We ran r²SCAN ΔSCF on a scandium atom occupying a gallium lattice site (Sc(Ga)) in monoclinic gallium sesquioxide (charge 0, on the Ga site with 6 O at 1.94 to 2.07 Å, atom: Ga with 6 O at 1.95 to 2.07 Å, 4.6 Å from the defect) (remark: such values missed their lab check, which had only other elements) and found that its core-level Ga 2p binding-energy shift (relative to the same site in the perfect crystal) is 0.03 eV, its core-level Ga 2p binding-energy shift (relative to the mean over Ga's sites in the perfect crystal) is -0.01 eV, its initial-state part of the Ga 2p shift (relative to the same site in the perfect crystal) is 0.04 eV and its final-state (screening) part of the Ga 2p shift (relative to the same site in the perfect crystal) is -0.01 eV.

We ran scalar-relativistic r²SCAN on the germanium–molybdenum neutral-atom pair in isolation (lowest electronic state found, classical scattering, repulsive part of the potential, Mo projectile on a stationary Ge target, lab-frame energy) (remark: not checked against measurements) and found that its nuclear stopping cross section (at 232 eV) is 499 eV Å², its nuclear stopping cross section (at 696 eV) is 926 eV Å², its nuclear stopping cross section (at 2321 eV) is 1660 eV Å² and its nuclear stopping cross section (at 6963 eV) is 2700 eV Å².

We ran r²SCAN+rVV10 on polar orthorhombic (Pca21) Hf0.5Zr0.5O2 with Ga on 6.25% of the cation sites and compensating vacancies on 1.56% of the O sites (coherently strained (001) film, 0% biaxial, disorder represented by one Hf15Zr15Ga2O63 quasirandom cell, single ferroelectric domain, 1-axis long, 3-axis parallel to the fluorite-referenced polarization) (remark: not checked against measurements) and found that its piezoelectric constant e33 is -1.23 C/m², its piezoelectric constant e31 is -1.48 C/m², its piezoelectric constant e32 is -1.59 C/m², its piezoelectric constant e15 is -0.22 C/m² and its piezoelectric constant e24 is 0.88 C/m².

When the gas-phase reaction Mo(SiMe3)F5 → MoF5 + SiMe3 is calculated with ωB97M(2)//PBE0-D3(BJ) (remark: not checked against measurements), the bond dissociation enthalpy at 298 K is 151.5 kJ/mol.

We ran r²SCAN on H at the symmetric [1-210] tilt grain boundary with (10-13) boundary plane in hcp Ru (one impurity atom per 0.67 nm²) (remark: only its sign was checked against measurements; the host has moments that may be an artifact) and found that its Rice-Wang change in the work of separation per solute atom (negative if embrittling) (solute at its most stable site on either fracture surface) is -0.70 eV and its change in the work of separation per area (solute at its most stable site on either fracture surface) is -0.17 J/m².

When ZnNi3B2 in #12 (r2SCAN-relaxed structure, b < c < a) is calculated with PBEsol + Boltzmann transport with a constant mean free path (remark: not checked against measurements), the transverse orbital magnetoresistance Δρ/ρ (averaged over three axes, with field times mean free path at 100 T nm) is 1.3 %, the transverse orbital magnetoresistance Δρ/ρ (averaged over three axes, with field times mean free path at 1000 T nm) is 38 %, the longitudinal orbital magnetoresistance Δρ/ρ (averaged over three axes, with field times mean free path at 100 T nm) is 0.72 % and the longitudinal orbital magnetoresistance Δρ/ρ (averaged over three axes, with field times mean free path at 1000 T nm) is 19 %.

When the Ru vacancy on Al-terminated CsCl-type RuAl(100) (ideal cut, lowest-energy termination) is calculated with RPBE + transition-state theory with r²SCAN vibrations (remark: the same calculation in r2SCAN missed its lab check on pure metals' adatoms; uses lower magnetic states in which it wasn't relaxed), the log10 of the defect's own diffusion coefficient in cm²/s at 300 °C is -22.3, the log10 of the surface mass-transport diffusivity δD in cm³/s at 100 °C (stoichiometric crystal) is -58.1, the log10 of the surface mass-transport diffusivity δD in cm³/s at 300 °C (stoichiometric crystal) is -40.7 and the log10 of the surface mass-transport diffusivity δD in cm³/s at 400 °C (stoichiometric crystal) is -35.8.

We ran HSE06 on r²SCAN+rVV10 geometries on Pca21-phase HfO2 doped with 3.12% La and 3.12% Sc (cation-site basis) and containing 1.56% compensating O vacancies (O-site basis) (zero stress, one Hf30LaScO63 SQS supercell, best unconstrained minimum-energy path found for switching 32 f.u.) (remark: not checked against measurements) and found that its switching barrier is 59.9 meV per formula unit.

When an F atom (bonded to Ta of the surface; one of 2 alike) of reacted CF4 (split into CF2 (on Ta) and 2 × F (on Ta)) on TaN(100) (cubic, clean, distorted) (coverage = 0.65/nm2) is calculated with r²SCAN on r²SCAN+rVV10 geometries (remark: the thin slab distorts; the surface is metastable, as it has a lower form; other products may be lower), the Bader charge of F (ground state) is -0.69 e, the Bader charge of F (with the core hole, counting its charge) is 0.00 e and the adsorbate's gain of Bader electrons with the core hole (which overstates the charge transfer) is 0.41.

We ran r²SCAN ΔSCF on r²SCAN+rVV10 geometries on a C atom (bonded to 3 H and Ga, and to Al of the surface) of intact adsorbed GaMe3 on pristine (0001) facet of α-phase Al2O3 (coverage = 0.73/nm2) (remark: its lab check passed, but had no case like this; at best metastable, as a reacted form is lower) and found that its core-level C 1s binding energy (from the vacuum level of the adsorbate-free surface, calibrated to one measured line) is 289.60 eV.

When the aqueous conversion of [MnCl4(H2O)2]⁻ (octahedral, quintet) to [MnCl4(H2O)]⁻ (square pyramidal, quintet) (balanced by liquid water) is calculated with ωB97M-V/SMD//B3LYP-D4 with no outer waters (remark: not checked against measurements), the standard Gibbs energy change at 25 °C is -0.1 kJ/mol.

We ran transition-state theory on ωB97M-V//r²SCAN+rVV10 on (cyclopentadienyl)tris(dimethylamido)hafnium adsorbed on a full inhibitor layer of butylamine (bound by BuNH2 + OH* → C4H10N* + H2O; 4.2 per nm²) on amorphous HfO2 film surface with an areal OH density of 6.7/nm² (1.19 nm² surface unit cell) (remark: not checked against measurements; one patch of a glass that a learned potential made; with estimated vibrations) and found that its Arrhenius activation energy of molecular desorption (250 °C) is 0.88 eV, its log10 of the rate constant of molecular desorption in s⁻¹ (150 °C) is 8.6, its log10 of the rate constant of molecular desorption in s⁻¹ (250 °C) is 10.6 and its log10 of the rate constant of molecular desorption in s⁻¹ (350 °C) is 11.9.

When a C atom (bonded to 3 H and C; the higher in binding energy of 2 such) of gaseous 2,4-dimethyl-1,3-pentadiene (Hdmpd) (free gas-phase molecule) is calculated with r²SCAN on r²SCAN+rVV10 geometries, the Bader charge of C (ground state) is -0.01 e and the Bader charge of C (with the core hole, counting its charge) is -1.09 e.

When TiI4 on the 2×1 reconstructed Si(100) surface terminated by one H per dimer atom (undissociated, 0.85 molecules/nm²) is calculated with r²SCAN+rVV10, the shortest nonbonded distance from adsorbate Ti to surface H is 3.21 Å and the largest change in I-Ti bond length on adsorption is 0.005 Å.

When the etch step (*N)2(*NH)SnF + HF(g) → (*N)2SnF2···*NH2 (HF adding across the Sn-N back bond (to *NH); Sn in place of the reacting Si atom) on β-Si3N4(0001) slab capped with 6.0 NH2/nm² and 6.0 NH/nm² (1.50 nm² supercell) is calculated with r²SCAN+rVV10 (remark: charges from the smooth valence density), the total Bader charge of the atoms that came from the gas (with the products adsorbed) is -0.25 e.

We ran HSE on interstitial H near the interface of nitrided SiO2 on 4H-SiC(11-20) (3.8 Å into the amorphous SiO2 from interface 2, bonded to 1 N at charge +1, bonded to 1 Si at charge -1) (remark: one site in one model; one charge is only metastable; its depth differs with its charge; this method missed its lab check; includes rebonding) and found that its mass-weighted displacement ΔQ between the charge states (+1/0) is 4.2 amu^½ Å.

When a tungsten atom occupying an aluminum lattice site (W(Al)) in AlCu in #12 (Al site, Wyckoff position 2d, β = 125°) is calculated with GGA-PBEsol (remark: not checked against measurements), the formation energy relative to that of W's most stable site (extreme Cu-rich limit, where a native defect costs no energy) is 1.06 eV, the formation energy relative to that of W's most stable site (extreme Al-rich limit, where a native defect costs no energy) is 1.99 eV and the formation energy relative to that of W's most stable site (chemical potentials midway between their two extremes) is 1.52 eV.

When a surface Co atom (bonded to 9 Co, and to Mo of the adsorbate; level with the adsorbate-free surface's top heavy atom) beside reacted MoO2Cl2 (split into ClMoO2 (on Co) and Cl (on Co)) on uncovered (0001) face of cobalt (coverage = 1.19/nm2) is calculated with PBEsol ΔSCF on r²SCAN+rVV10 geometries (remark: its lab check passed, but had no case like this; other products may be lower; about the mean of a spin-split line), the core-level Co 2p3/2 binding-energy shift (relative to the substrate's own line) is 0.09 eV.

We ran ωB97X-D3(BJ) on gaseous Ru(O2CH)2 (name: bis(formato)ruthenium) and found that its zero-point energy is 1.327 eV.

When polar orthorhombic (Pca21) ZrO2 with Yb on 12.5% of the cation sites and compensating vacancies on 3.12% of the O sites (zero stress, one Zr28Yb4O62 special quasirandom structure (SQS)) is calculated with r²SCAN+rVV10, the mean Bader charge of Yb is 2.22 e, the mean Bader charge of Zr is 2.68 e and the mean Bader charge of O is -1.35 e.

When a shorted capacitor of tetragonal (P4mm) PbTiO3 (001) between Pd(001) electrodes (17 cation planes thick, ending in PbO, fcc Pd strained to fit the film, abrupt single-domain model) is calculated with RPBE on r²SCAN+rVV10 geometries (remark: the same calculation in r2SCAN+rVV10 missed its lab check; includes any change in the interface's bonding), the change in the electron barrier on polarization switching (pointing away from the electrode minus toward it) is 0.73 eV.

When the gas-phase reaction Al(CH3CH(CH3)O)(N(CH3)2)2 → AlH(N(CH3)2)2 + CH3C(CH3)O is calculated with transition-state theory on ωB97M(2)//PBE0-D3(BJ) with Lindemann falloff (remark: the same calculation in ωB97M-V missed its lab check on main-group rates; the saddle lies below the separated products), the log10 of the rate constant in s⁻¹ (300 °C, in 100 Pa of N2) is -1.0.

We ran HSE on a strontium atom occupying a tantalum lattice site (Sr(Ta)) in B-ditantalum pentoxide in #15 and found that its highest stable charge is 3 e and its lowest stable charge is -3 e.

We ran CCSD(T)//ωB97X-D3(BJ) on gaseous GaMe(SiMe3) (name: methyl(trimethylsilyl)gallium) (remark: not checked against measurements) and found that its vertical ionization energy is 6.41 eV, its adiabatic ionization energy is 5.51 eV, its vertical electron affinity is 0.63 eV, its adiabatic electron affinity is 1.18 eV and its anion vertical detachment energy is 1.59 eV.